Calculated properties

We ran PBE on GeSi2N4 (space group P21/m, monoclinic) (+1.6% biaxial strain in the (001) plane) and found that its electron effective mass is 0.41 m₀.